Computed values

## Ag2HgGeTe2Se2 (C2)
r2SCAN+rVV10 results
volume: 28.4 Å³/atom